Calculations on TaNi2 in I4/mmm (+2% uniaxial strain along [110]) with r²SCAN yield a mean density of states in a window of roughly ±0.2 eV centred on E_F of 0.392 states/eV per atom, a Fermi velocity averaged over the Fermi surface of 4.513 10⁵ m/s, an unscreened plasma energy averaged over polarisation directions of 4.283 eV and an orientationally averaged ρλ figure of merit of 13.43 10⁻¹⁶ Ω m².